We ran r²SCAN+D3(BJ) on an isolated sheet of Nb3Te2 (I4/mmm, No. 139) (1-layer slab) and found that its ΔE_f is -0.3 eV per atom. We ran DFT (PBEsol) on orthorhombic LaYO3 (Pnma) and found that its ΔE_f is -3.5 eV per atom. We ran r2SCAN meta-GGA on Ti6W3CoNi2 (Cmmm, No. 65) (remark: doubtful: a missing or small moment may come from starting with too little spin, or none) and found that its ΔE_f is -0.2 eV per atom. We ran OFR2 on Mg8SiSn3 (Pm-3m, No. 221) (remark: doubtful: it includes the strain energy of another functional's geometry) and found that its ΔE_f is -0.2 eV per atom.